| crystal | system | functional | remark | result |
|---|---|---|---|---|
| non-crystalline In-Ga oxide of metal composition In:Ga = 3:1 | O atom (bonded to 3 In; 3.42 Å from the defect) at an O vacancy (charge 0; the missing O was bonded to 1 In and 2 Ga; nearest metals Ga at 1.6 Å, Ga at 1.9 Å, In at 2.0 Å, Ga at 3.2 Å and In at 3.2 Å) | LAK on r2SCAN geometries | such values missed their lab check; a learned potential made the glass | quadrupole coupling C_Q of ¹⁷O 4.85 MHz |
| amorphous SiO2 with 4.1 OH per 100 Å² of surface | reaction O-H* + Ru(tmm)(CO)3 → O-Ru(CO)3(tmm·H)* (Ru(tmm)(CO)3 = tricarbonyl(trimethylenemethane)ruthenium) at a full inhibitor layer of trimethoxy(phenyl)silane (bound by SiPh(OMe)3 + H* → SiC8H11O2* + CH4O; 2.1 per nm²), less one molecule per cell,, 1.45 nm² surface unit cell | rev-vdW-DF2//r2SCAN+rVV10 | not checked against measurements; one patch of a glass that a learned potential made; the reference layer relaxed to a lower form; the slab has a lower form | reaction energy (from the separated reactants to the adsorbed products) -0.42 eV |
| amorphous In-Ga oxide (In:Ga = 1:2) | Ga atom (bonded to 4 O; 2.40 Å from the defect) at an O vacancy (charge +2; the missing O was bonded to 2 In and 2 Ga; nearest metals In at 2.1 Å, Ga at 2.4 Å, Ga at 2.5 Å, In at 2.5 Å and Ga at 3.6 Å) | DFT (r2SCAN) | not checked against measurements; a learned potential made the glass; without the cell's charged background, about 0.2 eV higher per unit of positive charge; with the core hole its sign may differ | initial-state Ga 1s binding-energy shift (relative to its element's mean in the defect-free film) 0.21 eV; initial-state Ga 1s binding-energy shift (relative to the same atom without the defect) 0.50 eV |
| gas-phase reaction GaH2(OSiMe3) → GaH + SiMe3(OH) | - | PBE0-D3(BJ) | not checked against measurements | reaction enthalpy at 298 K 139.5 kJ/mol; reaction entropy at 298 K and 1 bar 139 J/(mol K) |
| Ab Bc-stacked BN bilayer at 0° twist | site order: bottom to top, uppercase = anion | rev-vdW-DF2 in Quantum ESPRESSO on VASP's geometries | not checked against measurements | electrostatic potential step (vacuum above minus below) 133.4 mV |
| (CH3)3CN-covered Si-terminated Mo5Si3(110) | 1.01 nm² surface supercell | r2SCAN+rVV10//rev-vdW-DF2 | not checked against measurements | mean formation energy per adsorbate (1.0 per nm², against CH4(g), NH3(g) and H2(g)) 1.79 eV; mean formation energy per adsorbate (2.0 per nm², against CH4(g), NH3(g) and H2(g)) 1.79 eV; mean formation energy per adsorbate (3.0 per nm², against CH4(g), NH3(g) and H2(g)) 2.11 eV; mean formation energy per adsorbate (4.0 per nm², against CH4(g), NH3(g) and H2(g)) 2.33 eV |
| α-In2Se3/α-In2Se3 bilayer (top layer fourfold side up, bottom layer fourfold side down, stacking AbBcA BaCcB) | in-plane lattice strained +4% along both axes, site letters run upward, cations lowercase and anions uppercase | optB86b-vdW | not checked against measurements; rough, as the gap is nearly or fully closed | valence band maximum relative to the vacuum above -5.200 eV; conduction band minimum relative to the vacuum above -5.089 eV |
| wurtzite GaN with 8.33% Zn and 8.33% Ti on the cation sublattice | 0 GPa, Ga40Zn4Ti4N48 quasirandom supercell, single configuration, one polar domain | DFT (r2SCAN) | not checked against measurements | elastic constant C11 336 GPa; elastic constant C12 135 GPa; elastic constant C13 103 GPa; elastic constant C33 353 GPa; elastic constant C44 88 GPa |
| F occupying the oxygen site in amorphous 3:2:1 In-Ga-Zn oxide | O site originally coordinated by two Ga (1.85, 1.97 Å) and two In (2.25, 2.63 Å), Fermi level at the CBM, relative to ½F2 and ½O2 | DFT (r2SCAN) | a learned potential made the glass; not checked against measurements; one site in one model | formation energy (charge +1) -0.59 eV |
| gas-phase dissociation c-C4F6 → C4F5 (SMILES F[C]1C(F)=C(F)C1(F)F) + F | parent molecule: hexafluorocyclobutene | r2SCAN-D4//ωB97X-D3(BJ) | not checked against measurements | bond dissociation energy at 0 K 4.77 eV |
| an adlayer of (CH3)3CN on Si-terminated Mo3Si(110) | 1.35 nm² cell | RPBE//rev-vdW-DF2 | not checked against measurements; the surface itself rearranges; a forced packing, past saturation | mean formation energy per adsorbate (4.4 per nm², against CH4(g), NH3(g) and H2(g)) 5.30 eV; mean formation energy per adsorbate (5.2 per nm², against CH4(g), NH3(g) and H2(g)) 6.11 eV |
| theta-aluminium oxide | fluorine substituting for oxygen complexed with nitrogen substituting for oxygen, charge-state-specific ground-state geometry | hybrid DFT (HSE06) | its two charges lie on unlike sites or axes; not checked against measurements | transition level above valence band (+1/0) 1.85 eV; pressure coefficient of the transition level's height above the valence band (+1/0) 1 meV/GPa; pressure coefficient of the transition level's depth below the conduction band (+1/0) 44 meV/GPa |
| beta-trisilicon tetranitride | missing silicon atom complexed with an oxygen interstitial defect, charge -3, spin 1/2, about Cs symmetry, nucleus: Si with 4 N at 1.73 to 1.75 Å, 2.86 Å from the atom with the most spin | r2SCAN on HSE06 geometries | - | net spin on the atom (in its Voronoi cell) 0.001 electrons |
| a-In–Ga–Zn–O with cation ratio In:Ga:Zn = 3:1:2 | Ga atom (bonded to 4 O; to 5 O without the defect; 3.35 Å from the defect) at interstitial H (charge -1; as H on metal; nearest metals Zn at 1.7 Å, Zn at 1.7 Å, In at 3.0 Å, In at 3.2 Å and Ga at 3.3 Å) | HSE06 on r2SCAN geometries | such values missed their lab check; a learned potential made the glass; the structure isn't a minimum in HSE06; usually not the lowest form at this charge; includes a lasting rearrangement of the glass | quadrupole coupling C_Q of ⁷¹Ga -13.8 MHz |
| monoclinic P21/c Hf0.5Zr0.5O2 with 9.38% cation-site Sr doping and 4.69% of O sites vacant for charge compensation | zero external stress, random alloy modelled by one Zr15Hf14Sr3O61 SQS | r2SCAN+rVV10 | not checked against measurements | Hill bulk modulus 143 GPa; Hill shear modulus 66 GPa |
| amorphous In-Ga-Zn oxide (In:Ga:Zn = 5:1:3) | O atom (neighbours In at 2.08 Å (which has 5 O), In at 2.16 Å (6 O), In at 2.19 Å (5 O), In at 2.33 Å (6 O); 2.54 Å from the defect) at an O vacancy (charge 0; the missing O was bonded to 3 In and 1 Zn; nearest metals Zn at 1.6 Å, In at 2.0 Å, In at 2.2 Å, In at 2.4 Å and In at 3.6 Å) | r2SCAN with half a core hole | such values missed their lab check; a learned potential made the glass; it may ionize in a larger cell | shift of the onset of the O K-edge absorption (relative to the same atom without the defect) -0.42 eV; shift of the centroid of the O K-edge absorption (relative to the same atom without the defect) -0.27 eV |